With r²SCAN, we obtain for monoclinic magnesium tantalum niobium nitride Mg4TaNbN6 (#5) a density of 6.06 g/cm³, an energy above competing phases of 9 meV/atom and a cohesive energy of 5.44 eV/atom.

With r²SCAN, we obtain for BaTaReO7 (R-3) a density of 6.59 g/cm³, an energy above competing phases of 50 meV/atom and a cohesive energy of 6.38 eV/atom.

Calculations on tetragonal zirconium tin telluride ZrSnTe (#129) with r²SCAN+rVV10 yield a density of 7.71 g/cm³, a cohesive energy of 4.81 eV/atom and a states at Fermi level of 0.22 per eV per atom. Experiment gives it a density of 7.826 g/cm³ (tetragonal, calculated from X-ray cell).

Calculations on trigonal zirconium mercury nitride Zr13Hg6N8 (#164) with r²SCAN yield a density of 9.45 g/cm³, an energy above competing phases of 29 meV/atom, a cohesive energy of 5.51 eV/atom and a states at Fermi level of 0.34 per eV per atom.